| crystal | symmetry | theory | result |
|---|---|---|---|
| barium indium oxide (Ba$_2$In$_2$O$_5$) | No. 46 | Boltzmann equation in r2SCAN | share of the lattice thermal conductivity that is tunnelling between modes at 300 K by the Boltzmann equation in r2SCAN 13.35 %; ratio of the best direction's lattice thermal conductivity to the worst's at 300 K by the Boltzmann equation in r2SCAN 1.12; lattice thermal conductivity in its worst direction at 300 K by the Boltzmann equation in r2SCAN 2.63 W/(m K); mean width of the phonons, as a share of their frequency, at 300 K by the Boltzmann equation in r2SCAN 3.32 %; mean lattice thermal conductivity at 300 K by the Boltzmann equation in r2SCAN 2.76 W/(m K) |
| magnesium hafnate (MgHfO$_3$) | No. 161 | PBE0 | theoretical least direct gap 7.66 eV; theoretical band gap with spin-orbit coupling 7.62 eV; density 7.32 g/cm³; energy above competing phases 30 meV/atom |